First-principles data

* SnF$_4$ bulk phase (I4/mmm), etch reaction SnF4(s) + 4 H2(g) → SnH4(g) + 4 HF(g): ωB97M-V//r2SCAN+rVV10 (remark: only r2SCAN+rVV10 has a lab check's verdict) net reaction energy per atom removed 3.05 eV
* GaF$_3$(01$\bar{1}$2) surface at its five-coordinated site, reaction Ga* + 3 F* + iPrOH(g) → Ga vacancy + GaF2(OiPr)(g) + HF(g) at a top Ga atom (originally bonded to 5 F), surface area of 2.01 nm² per cell: ωB97M-V//r2SCAN+rVV10 (remark: r2SCAN+rVV10 missed its lab check on which materials etch) net reaction energy per atom removed 4.68 eV
* InF$_3$ bulk phase (R-3c), etch reaction InF3(s) + en(g) → InF3(en)(g) (en = ethylenediamine): ωB97M-V//r2SCAN+rVV10 (remark: only r2SCAN+rVV10 has a lab check's verdict) net reaction energy per atom removed 1.29 eV
* glassy ZrF$_4$, reaction Zr* + 4 F* + 4 Sn(acac)2(g) → Zr vacancy + Zr(acac)4(g) + 4 SnF(acac)(g) at a top Zr atom (originally bonded to 6 F), surface area of 1.39 nm² per cell: rev-vdW-DF2//r2SCAN+rVV10 (remark: r2SCAN+rVV10 missed its lab check on which materials etch; one site of one small amorphous model) net reaction energy per atom removed 1.78 eV
* (110)-oriented NiF$_2$ surface, reaction Ni* + 2 F* + 2 NH3(g) → Ni vacancy + NiF2(NH3)2(g) at a top Ni atom (originally bonded to 5 F), surface area of 1.20 nm² per cell: r2SCAN+rVV10 (remark: not checked against measurements; a structure isn't fully relaxed; another spin state is close in energy) net reaction energy per atom removed 3.14 eV
* (10$\bar{1}$4)-oriented NiCl$_2$ surface, reaction Ni* + 2 Cl* + 2 Hacnac(g) → Ni vacancy + Ni(acnac)2(g) + 2 HCl(g) (acnac = 4-iminopent-2-en-2-olate) at a top Ni atom (originally bonded to 5 Cl), surface area of 1.44 nm² per cell: HSE06-D3(BJ)//r2SCAN+rVV10 (remark: r2SCAN+rVV10 missed its lab check on which materials etch) net reaction energy per atom removed 2.68 eV
* LaCl$_3$ bulk phase (P63/m), etch reaction LaCl3(s) + 3 H(Me2amd)(g) → La(Me2amd)3(g) + 3 HCl(g) (Me2amd = N,N'-dimethylacetamidinate): RPBE//r2SCAN+rVV10 (remark: only r2SCAN+rVV10 has a lab check's verdict) net reaction energy per atom removed 3.52 eV
* bare (111) facet of bixbyite-structured Y$_2$O$_3$, reaction Y* + 3 Hdmae(g) → Y vacancy holding 3 H + Y(dmae)3(g) (dmae = 2-dimethylaminoethoxide) at a top Y atom (originally bonded to 5 O), surface area of 1.94 nm² per cell: HSE06-D3(BJ)//r2SCAN+rVV10 (remark: r2SCAN+rVV10 missed its lab check on which materials etch) net reaction energy per atom removed -0.12 eV